Formula & Space group & Method & Result \\
\hline
BeKP$_3$O$_9$ & P2$_1$2$_1$2$_1$ & r2SCAN & rms vibrational amplitude of K in the a direction at 298 K 0.137 angstrom; K rms displacement from equilibrium along b, ⟨u_b²⟩^(1/2), at 298 K 0.167 angstrom; square root of the c-axis mean-square displacement (MSD) of K at 298 K 0.141 angstrom; rms vibrational amplitude of Be in the a direction at 298 K 0.089 angstrom; Be rms displacement from equilibrium along b, ⟨u_b²⟩^(1/2), at 298 K 0.093 angstrom; square root of the c-axis mean-square displacement (MSD) of Be at 298 K 0.097 angstrom \\
Al$_2$Ge$_2$O$_7$ & P2$_1$/c & r2SCAN & ν of the strongest IR band 545 cm^-1; highest infrared intensity among the vibrational modes 1482 km/mol; ΣI_IR 7695 km/mol; ω$_{LO}$,max 1105 cm^-1 \\
TmCu2Ge2 & I4/mmm & r2SCAN & superconducting critical temperature T$_c$ at μ* = 0.10 without 4f magnetic moments 0.00 K; superconducting critical temperature T$_c$ at μ* = 0.16 without 4f magnetic moments 0.00 K \\
Sc$_3$S$_2$ & R-3m & r2SCAN & nearest-neighbour Sc–S distance 2.58 angstrom \\